compound	space group	functional	result
Ba3Pd4Zn2In2	P-3m1	r²SCAN	shortest Pd–Zn distance 2.62 Å; shortest Pd–In distance 2.70 Å; shortest Ba–Pd distance 3.31 Å
Rb2KSbSe4	I-42m	r2SCAN+rVV10	ab-plane effective electron mass 0.78 m0; c-axis electron effective mass 0.82 m0